According to HSE06 on r2SCAN geometries, an In atom (neighbours O at 2.11, 2.11, 2.13, 2.16, 2.30 and 2.33 Å; nearest metal Ga at 3.03 Å; 3.62 Å from the defect) at an O vacancy (charge +1; the missing O was bonded to 2 Ga and 1 Zn; nearest metals Zn at 1.8 Å, Ga at 1.8 Å, Ga at 2.3 Å, Zn at 3.5 Å and In at 3.6 Å) in amorphous indium gallium zinc oxide with an atomic ratio of In:Ga:Zn = 1:4:1 (remark: a learned potential made the glass; this form is never the stable one in HSE06) has a local s spin magnetization inside the PAW sphere of 0.001 electrons, an α minus β p-electron population in the atom's PAW sphere of 0.000 electrons and a d contribution to the atomic spin moment inside the PAW sphere of 0.000 electrons.